CsCl-type SiCo | DFT (PBE) | a-axis lattice constant: 2.785 Å | density: 6.691 g/cm³ | average distance from each atom to its closest neighbor: 2.412 Å | minimum interatomic distance: 2.412 Å; vs experiment: SiCo (P213): density 6.58 g/cm³
RuNiAgAl2 (space group I4mm, No. 107), (110) surface plane, 4.2 Å film | DFT (PBEsol) | calculated energy gap: 0.00 eV